Computed values

monoclinic Bi1 O3 Y3 in C2/m, No. 12, vacant bismuth site, defect formation energy minimized over growth conditions / r²SCAN with HSE06 band edges / formation energy at the VBM for charge state +1 0.10 eV
monoclinic YCmCl6 in C2, No. 5 / hybrid DFT (HSE06) / calculated energy band gap of an isolated layer 6.11 eV
monoclinic Ge2 O6 Si1 in C2/c, No. 15, antimony on the germanium site / r²SCAN with HSE06 band edges / donor level (+1/0) above E_v 3.24 eV / donor level (+1/0) below E_c 2.66 eV / acceptor level (0/-1) above E_v 3.47 eV / acceptor level (0/-1) below E_c 2.43 eV
orthorhombic Si1 Ta5 (110) in Cmmm, No. 65, terminated by half a plane of Si, with Ta beneath / DFT (r2SCAN) / E_vac − E_F 4.3 eV
rhombohedral Ba1 S1 Se1 Sr1 (10-11) in R3m, No. 160, terminated by half a plane of Se, with Ba beneath, from the bulk band edges / r²SCAN+rVV10 / electron affinity χ 2.6 eV
monoclinic disodium cyanamide (001) in C2/m, No. 12, Na-terminated, with N beneath, from the bulk band edges / DFT (r2SCAN) / electron affinity χ -0.3 eV
CsCrP2O7 in P21/c, (110) surface, ending in O over CsO and Cs, from the bulk band edges / hybrid DFT (HSE06) / IP 7.0 eV
NaPO3NH3 in P63, O vacancy / r²SCAN with HSE06 band edges (remark: further charges may be stable) / E_ZPL (electron capture, initial charge +1) 4.74 eV / Franck-Condon shift d_FC for capture of an electron by a center of charge +1 1.62 eV / average phonon energy for electron capture in charge state +1 109 meV / Huang–Rhys factor S (lower bound, electron capture, q = +1) 14.8 / classical energy barrier to non-radiative electron capture by the defect in charge state +1 1.51 eV / vertical emission energy for radiative electron capture by the +1 state 3.12 eV
monoclinic Ac2 Cs2 Se6 Zr1 in C2/m, No. 12, aluminum on the zirconium site, defect formation energy minimized over growth conditions / r²SCAN+rVV10 with HSE06 band edges / formation energy with the Fermi level at midgap 1.72 eV
trigonal Ho1 Li3 Sb2 in P-3m1, No. 164, tin on the antimony site, defect formation energy minimized over growth conditions / r²SCAN with HSE06 band edges (remark: further charges may be stable) / formation energy at the VBM for charge state -1 0.12 eV
orthorhombic Al1 Ga2 N3 in Imm2, No. 44, interstitial hydrogen atom, defect formation energy minimized over growth conditions / r²SCAN with HSE06 band edges / formation energy with the Fermi level at midgap 1.92 eV
triclinic Cu1 O4 Sr1 (011) in P-1, No. 2, O-terminated, with SrO beneath / DFT (r2SCAN) / Δz of surface O (positive away from the slab center) 0.34 Å
Y3Ru in Pnma, neutral Y vacancy, site 8d at 0.17 0.07 0.67, Y-rich / DFT (r2SCAN) / energy of formation with atoms fixed at their unrelaxed positions 2.82 eV
tetragonal La2 Mn2 O3 Se2 (103) in I4/mmm, No. 139, terminated by half a plane of MnO, with Se beneath, from the bulk band edges / DFT (r2SCAN) / electron affinity χ 2.7 eV
monoclinic Cu2 In2 S5 Zn1 in Cm, No. 8, neutral vacant sulfur site, lattice site 2a (0.7 0 0.98), μ_S at the S-rich limit / DFT (r2SCAN) / defect formation enthalpy ΔH_f 2.2 eV
monoclinic Cs1 Cu2 Sc3 Te6 (710) in C2/m, No. 12, CuTe-terminated, with CsSc3Te4 beneath / r²SCAN+rVV10 / Δz of surface Cu (positive away from the slab center) -0.58 Å / Δz of surface Te (positive away from the slab center) 0.06 Å
hexagonal N3 Si1 Ti4 in P63/mmc, No. 194 / DFT (r2SCAN) / volume 11 Å³ per atom
zircon-type ZrSiO4, interstitial arsenic diffusion, charge state +3 / DFT (r2SCAN) / migration energy along [0 0 1] 1.34 eV / upper limit on E_mig for 3D diffusion 1.44 eV
orthorhombic STO in Imma, No. 74, niobium on the titanium site / hybrid DFT (HSE06) (remark: By its imaginary polar vibration the perfect crystal would distort at 0 K, and these numbers are for the undistorted form) / donor level (+1/0) above E_v 3.38 eV / donor level (+1/0) below E_c 0.00 eV
alpha-quartz germania in P3121, No. 152, fluorine on the oxygen site complexed with an interstitial hydrogen atom / DFT (r2SCAN) / binding energy (> 0 is attractive) for F_O^• + H_i^• -> (F_O–H_i)^•• -0.40 eV / binding energy (> 0 is attractive) for F_O′ + H_i^• -> (F_O–H_i)^× 1.17 eV
tetragonal Ag2 Mg1 S4 Sn1 (001) in P-42m, No. 111, terminated by half a plane of Ag, with 2 S beneath, from the bulk band edges / hybrid DFT (HSE06) / IP 5.8 eV
cubic magnesium cobalt sulfide (111) in Fd-3m, No. 227, terminated by half a plane of Co, with Mg beneath, from the bulk band edges / DFT (r2SCAN) / IP 4.4 eV
Sr3As4 in Fdd2, Sn on As's site, site 16b at 0.09 0.5 0.0 / r²SCAN+rVV10 with HSE06 band edges / no. of unpaired electrons for defect charge +1 0.00 / no. of unpaired electrons for defect charge 0 1 / no. of unpaired electrons for defect charge -1 0.00
wollastonite (CaSiO3) in P-1, interstitial O / DD-RSH-CAM / double donor level (+2/+1) above E_v 1.93 eV / double donor level (+2/+1) below E_c 7.13 eV / donor level (+1/0) above E_v 2.88 eV / donor level (+1/0) below E_c 6.18 eV / transition level (0/-2) above E_v 5.07 eV / transition level (0/-2) below E_c 3.98 eV